In the lab, Sn3N4 (γ, spinel, Fd-3m) shows a band gap of 1.6 eV (direct, approximate). When beta-Sn$_3$N$_4$ is calculated with HSE06@PBE, the calculated bandgap is 1.30 eV.